First-principles data

Within MACE-MPA-0+D3(BJ) (machine-learned potential), yttrium lutetium tantalum oxide (YLuTa2O8) (P2) (-1.2% biaxial strain in the (010) plane) is found to have a volume of 12.0 Å³/atom.